crystal  symmetry  system  functional  result
Ga6AlAsSb6  Imm2  +1% uniaxial strain along [100], other dimensions held  HISS+SOC  calculated E_gap 1.12 eV
ZnGeSe2  P3m1  -  vdW-DF3-opt1  electron band mass 0.24 m_e